Calculated properties

Calculations on ZrHf2S3Se3 in P31m, #157 with HSEsol+SOC yield a calculated direct gap Eg,dir of 2.037 eV and a mh* (harmonic average over directions) of 0.290 m_0.

With DFT (PBEsol), we obtain for a neutral vacancy on the B sublattice (site 3 of 3) in MoW2NbB4 in Amm2, #38 (24-atom host supercell) (remark: doubtful: the average over energy may be far from the value at the Fermi level itself, and can even change the other way) a DOS near EF (about ±0.4 eV) of 0.388 states/eV per atom.

Calculations on Sn replacing As in MnBa2As2O8 in P-1, #2 (1/4 substitution) with OFR2 yield a total spin moment ms of the cell of 9 μ_B and a max. atomic spin moment ms of 4.409 μ_B.

With DFT (r2SCAN), we obtain for Ta replacing Ti in In5Ti2 in P4/mbm, #127 (1/8 substitution) a DOS near EF (about ±0.4 eV) of 0.575 states/eV per atom.

Calculations on MoSc2CaO6 in R3, #146 with mBEEF yield a max. atomic spin moment ms of 1.690 μ_B.

With HISS, we obtain for Rh4IrNb5 (101) in P4/mmm, #123 (t_film = 8.4 Å) (remark: doubtful) a DOS near EF (about ±0.2 eV) of 0.561 states/eV per atom.

With PBEsol0, we obtain for a neutral H vacancy in LiF2H in R-3m (32-atom cell) a calculated max. energy gap near EF of 6.443 eV, a calculated energy gap between occupied and unoccupied states of 4.742 eV, a total spin moment ms of the cell of 1 μ_B and a max. atomic spin moment ms of 0.460 μ_B.

With rVV10, we obtain for a two-dimensional structure of ordered W0.4Mo0.6Se2 in Cm, #8 (1-layer-thick film) a ΔHf of -0.45 eV per atom.

With DFT-LDA, we obtain for a neutral Ge-on-Al antisite defect in Al2Co2Ge in P-3m1, #164 (vs. pure elements, 30 atoms/cell) (remark: doubtful: it includes the strain energy of another functional's geometry) a formation energy of 0.30 eV.

With PET-OMat-S (machine-learned potential), we obtain for Ga replacing Si (8-fold site) in Ni4V3Si4 in Immm, #71 (1/12 substitution) an energy of substitution of 0.90 eV.

With hybrid DFT (HSE06), we obtain for a neutral vacancy on the Ti sublattice (site 1 of 2) in MoTiC in R3m, #160 (vs. pure elements, 24 atoms/cell) (remark: doubtful: it includes the strain energy of another functional's geometry) a formation energy of 4.35 eV.

Calculations on ordered MgS0.5Te0.5 in P3m1, #156 with DFT (r2SCAN) yield an atomic volume of 27.7 A^3/atom.

Calculations on IrLa in P63/mmc, #194 with r2SCAN+SOC yield a ΔHf of -0.76 eV per atom.

Calculations on TaZrHf2Si2 (110) in Fmm2, #42 (t_film = 4.5 Å) with DFT (r2SCAN) yield an E_vac − EF of 3.75 eV.

With r2SCAN+D3(BJ), we obtain for a sheet of Hf3VTe8 in R-3m (1 layer) (remark: doubtful) a cleavage energy Ecl of 0.17 J/m^2.

Calculations on ordered CrTa0.5Nb0.5C2 (11-20) in R-3m, #166 (t_film = 7.7 Å) with HISS (remark: doubtful: it includes the strain energy of another functional's geometry) yield a surface formation energy of 3.89 J/m^2.